First-principles data

According to LAK with a full core hole on r²SCAN geometries, an O atom (neighbours Zn at 2.01 Å (which has 4 O), Zn at 2.02 Å (4 O), In at 2.17 Å (5 O), In at 2.36 Å (5 O); 2.58 Å from the defect) at an O vacancy (charge +2; the missing O was bonded to 2 In and 2 Zn; nearest metals In at 2.4 Å, In at 2.5 Å, Zn at 2.5 Å, Zn at 2.9 Å and Zn at 2.9 Å) in a-In-Zn-O (cation ratio In:Zn = 1:3) (1 eV broadening, energies calibrated against the measured ZnO peak) (remark: not checked against measurements; a learned potential made the glass) has a peak cross-section of the O K-edge absorption (1st of 3 peaks) of 1.11 Mb, a peak cross-section of the O K-edge absorption (2nd of 3 peaks) of 0.82 Mb and a peak cross-section of the O K-edge absorption (3rd of 3 peaks) of 0.38 Mb. According to r²SCAN with a full core hole, an O atom (neighbours Ga at 1.87 Å (which has 4 O), Ga at 1.89 Å (4 O), Ga at 1.91 Å (3 O); 2.98 Å from the defect) at an O vacancy (charge 0; the missing O was bonded to 1 Ga and 2 Zn; nearest metals Ga at 1.4 Å, Zn at 1.5 Å, Zn at 1.8 Å, Ga at 3.3 Å and Ga at 3.4 Å) in a-Ga-Zn-O (cation ratio Ga:Zn = 1:1) (1 eV broadening, energies calibrated against the measured ZnO peak) (remark: not checked against measurements; a learned potential made the glass) has a peak cross-section of the O K-edge absorption (the only peak) of 1.40 Mb. At the LAK with a full core hole on r²SCAN geometries level, an O atom (neighbours Ga at 1.92 Å (which has 6 O), Ga at 2.04 Å (5 O), In at 2.12 Å (6 O), In at 2.28 Å (6 O)) in amorphous mixed oxide of indium, gallium and zinc in the atomic proportions 1:4:1 (defect-free, melt-quenched sample 8, broadened by 1 eV, energy scale aligned to the experimental peak of ZnO) (remark: not checked against measurements; a learned potential made the glass) shows a peak cross-section of the O K-edge absorption (1st of 3 peaks) of 1.21 Mb, a peak cross-section of the O K-edge absorption (2nd of 3 peaks) of 0.89 Mb and a peak cross-section of the O K-edge absorption (3rd of 3 peaks) of 0.99 Mb. According to r²SCAN with a full core hole, an O atom (of a hydroxyl; neighbours Ga at 1.84 Å (which has 4 O), Ga at 1.93 Å (5 O); H at 1.008 Å; 1.01 Å from the defect) at interstitial H (charge +1; as a hydroxyl; nearest metals Ga at 2.3 Å, Ga at 2.5 Å, Ga at 2.5 Å, Ga at 2.7 Å and Zn at 2.8 Å) in a-Ga-Zn-O (cation ratio Ga:Zn = 2:1) (1 eV broadening, energies calibrated against the measured ZnO peak) (remark: not checked against measurements; a learned potential made the glass; includes a lasting rearrangement of the glass) has a peak cross-section of the O K-edge absorption (1st of 2 peaks) of 0.84 Mb and a peak cross-section of the O K-edge absorption (2nd of 2 peaks) of 1.28 Mb.